According to r2SCAN, Cs2CrF6 (cesium chromium fluoride) (space group I4/mmm, tetragonal) has a bulk modulus K of 19 GPa.